We ran HISS on hydrogen interstitial defect in a-In-Zn-O, In/Zn = 1/1 (162-atom sample no. 7, Fermi level at the conduction band minimum, against ½H2) (remark: a learned potential made the glass; the activation energy is too high, to judge by measurements) and found that its lowest formation energy plus long-range migration barrier (charge +1) is 0.07 eV.